DFT results

When YFe₂GeSi [I4mm, no. 107] (-0.75% equibiaxial strain in (001)) is calculated with DFT-PBEsol, the net magnetic moment μ is 0.16 μB per atom.
We ran DFT (r2SCAN) on ordered Mg₀.₂Cd₀.₈S₀.₄Se₀.₆ [R3m, no. 160] and found that its harmonic average of the effective mass of holes over crystal directions is 0.367 m_0.
We ran r2SCAN+SOC on Ti₃MnFe₂ [P4/mmm, no. 123] (at 8 gigapascals) and found that its density of states within about 0.2 eV of the Fermi energy is 0.425 states/eV per atom, its maximum local spin moment is 1.092 Bohr magnetons and its magnitude of the largest atomic orbital magnetic moment is 0.012 Bohr magnetons.
When LiAgPbSnS2Se2 [P1] is calculated with TPSS (remark: doubtful), the electron effective mass is 0.56 m_0.
When ordered TiPtNiIn₀.₅Al₀.₅ [P-4m2, no. 115] (+1% uniaxial strain parallel to [001]) is calculated with DFT (r2SCAN), the density of states within about 0.2 eV of the Fermi energy is 0.771 states/eV per atom.
We ran hybrid DFT (HSE06) on KRbCaZn₂Se₄ [Cm, no. 8] and found that its calculated energy gap is 2.78 eV.
When TaW₂MoN₄ [Pmm2, no. 25] is calculated with DFT-PBEsol, the density of states within about 0.2 eV of the Fermi energy is 0.443 states/eV per atom, the shear modulus (VRH average) is 200.1 GPa, the Hill Young's modulus EH is 511.5 GPa, the νH is 0.278, the polycrystalline longitudinal elastic wave velocity vl is 6.744 km s⁻¹ and the aggregate shear-wave velocity VS is 3.740 km s⁻¹.
When CsRbK₂OI₂ [I4mm, no. 107] is calculated with DD-RSH-CAM, the calculated energy gap is 4.33 eV.
We ran DFT (r2SCAN) on Sc₆ZnGeN₈ [P-42m, no. 111] and found that its formation energy from the elements is -1.40 eV/atom.
We ran optB86b-vdW on NaCd₂GaO₄ [I-42m, no. 121] (remark: doubtful: it includes the strain energy of another functional's geometry) and found that its formation energy from the elements is -1.56 eV/atom.
When TiVNb₂N₂ [Imm2, no. 44] is calculated with r2SCAN+SOC, the atomic volume is 12.8 Å^3/atom.
When ordered GaAs₀.₅Sb₀.₅ [P-4m2, no. 115] (+2.25% biaxial strain parallel to (001), zero out-of-plane strain) is calculated with DFT (r2SCAN), the strain energy Es is 10.61 meV per atom and the average of the two in-plane principal stresses (tension taken as positive) is 2.904 GPa.
When ordered Cd₀.₅Zn₀.₅S [P3m1, no. 156] is calculated with DFT (r2SCAN), the atomic volume is 22.4 Å^3/atom.
When ZrTiAs [I4/mmm, no. 139] (at 10 gigapascals) is calculated with hybrid DFT (HSE06) (remark: without LO-TO splitting), the highest phonon wavenumber at q = 0 (without LO–TO splitting) is 399 1/cm.
We ran rMS-RPBEl on W₅MoN₆ [P3m1, no. 156] and found that its formation energy from the elements is 0.15 eV/atom.
We ran HISS on ordered Cd₀.₆Zn₀.₄Se₀.₆Te₀.₄ [Cm, no. 8] and found that its atomic volume is 28.4 Å^3/atom.